DFT results

When the Σ11 (995)/(-3 -3 13)[1-10] asymmetric tilt grain boundary in fcc Ir is calculated with r2SCAN, the shortest Ir-Ir distance is 2.41 Å.